Al(CH<sub>3</sub>)<sub>3</sub> coadsorbed with a pre-existing Cp adlayer (3.7 per nm²) on Al/Ni-terminated NiAl(110), 1.64 nm² surface supercell by optB88-vdW//rev-vdW-DF2 (remark: the same calculation in rev-vdW-DF2 missed its lab check on clean surfaces; it may split as it lands; the clean surface's cell may differ in width; it binds differently on the clean surface) → change in adsorbate binding energy from the clean surface (positive = weakened, negative = strengthened) 0.10 eV
SiH3 adsorbed on Si-terminated NiSi2(111) precovered with 3.3 (EtCp) per nm², 1.54 nm² surface supercell by r²SCAN+rVV10//rev-vdW-DF2 (remark: the same calculation in rev-vdW-DF2 missed its lab check on clean surfaces; the layer has a lower arrangement that the search missed; the search may have missed a lower arrangement of the layer; the clean surface's cell may differ in width) → change in adsorbate binding energy from the clean surface (positive = weakened, negative = strengthened) 0.44 eV
Ru(cymene)(chd) adsorbed on Ru(0001) precovered with 5.7 NH per nm², 1.59 nm² cell, chd: 1,3-cyclohexadiene, cymene: p-cymene by optB88-vdW//rev-vdW-DF2 (remark: the same calculation in rev-vdW-DF2 missed its lab check on clean surfaces; it binds differently on the clean surface) → change in adsorbate binding energy from the clean surface (positive = weakened, negative = strengthened) 0.37 eV
HCl on N-precovered Mo(110) (8.0 N/nm²), 1.12 nm² surface supercell by optB88-vdW//rev-vdW-DF2 (remark: the same calculation in rev-vdW-DF2 missed its lab check on clean surfaces; an adsorbed state may be short-lived; it binds differently on the clean surface) → change in adsorbate binding energy from the clean surface (positive = weakened, negative = strengthened) 0.02 eV
IrH(PF<sub>3</sub>)<sub>4</sub> on P-precovered Ir(111) (5.0 P/nm²), 1.61 nm² surface supercell by rev-vdW-DF2 (remark: this method missed its lab check on clean surfaces; an adsorbed state may be short-lived) → change in adsorbate binding energy from the clean surface (positive = weakened, negative = strengthened) 0.09 eV
H2 adsorbed on Rh(111) precovered with 6.0 I per nm², 1.01 nm² cell by rev-vdW-DF2 (remark: this method missed its lab check on clean surfaces; it may split as it lands) → change in adsorbate binding energy from the clean surface (positive = weakened, negative = strengthened) 0.19 eV
SiCl(ads) on Si-terminated t-MoSi<sub>2</sub>(112) with preadsorbed Si (4.8 nm⁻²), 1.24 nm² surface supercell by optB88-vdW//rev-vdW-DF2 (remark: the same calculation in rev-vdW-DF2 missed its lab check on clean surfaces; the surface itself rearranges) → change in adsorbate binding energy from the clean surface (positive = weakened, negative = strengthened) -0.49 eV